First-principles data

We ran DFT (PBEsol) on NbRu2Mg [Fm-3m] and found that its bulk modulus K is 208 GPa.